When 2H-WSeS (space group P63mc) is calculated with r²SCAN, the magnetization M is 0.00 Bohr magnetons per atom.
We ran PBE on MoNiP<sub>8</sub> (space group P-31c) and found that its magnetization M is 0.00 Bohr magnetons per atom.